Computed values

AlN, O$_{\mathrm{N}}$-Zr$_{\mathrm{Al}}$ pair, charge 0, spin 1, about Cs symmetry, nucleus: Al with 4 N at 1.87 to 1.91 Å, 2.9 Å from the atom with the most spin, mean of 2 alike | DD-PBE0 on HSE06 geometries (remark: the ground state is unsure) | quadrupole coupling eQVzz/h of ²⁷Al -2.48 MHz | net spin on the atom (in its Voronoi cell) 0.049 electrons